First-principles data

Compound & Space group & Theory & Result \\
\hline
Rb-struvite (RbMgPO$_{4}$·6H$_{2}$O) & - & r²SCAN+rVV10 shifted to the HSE06 gap & onset of direct absorption at 1 per μm 7.97 eV; calculated onset above band gap 1.28 eV; onset of direct absorption at 10 per μm 8.42 eV; direct absorption at 589 nm 0.00 per μm; efficiency of an ideal solar cell 0.5 μm thick by direct absorption 0.0 % \\
GdFeTeO$_{6}$ & P$\bar{3}$1c & r²SCAN+U shifted to the HSE06 gap & refractive index at 589 nm (across c) 2.03; refractive index at 589 nm (along c) 1.96 \\
C$_{15}$H$_{18}$O$_{4}$S & P$\bar{1}$ & r²SCAN+rVV10 shifted to the HSE06 gap & refractive index at 589 nm (nearly perpendicular to the ac plane) 1.65; refractive index at 589 nm (at 8° from c) 1.76; refractive index at 589 nm (at 9° from a) 1.80 \\
NiSiAsO & P4/nmm & r²SCAN & electrons per atom (filled shells, As 4p) 3.5; band centre from the Fermi level (filled shells, As 4p) -3.74 eV; electrons per atom (filled shells, O 2p) 4.7; band centre from the Fermi level (filled shells, O 2p) -7.56 eV \\